DFT results

pristine Cu(110) after an uptake of 2.8 N atoms nm⁻², recoil ejection of N from the surface, kick along the outward normal to the N atom, which has 4 N-Cu bonds to the surface and lies 0.02 Å below the highest atom, 0.72 nm² cell at 0 K, one trajectory after a recoil of 5.247 eV / r2SCAN molecular dynamics / nitrogen height increase Δh at 110.26 fs: 3.52 angstrom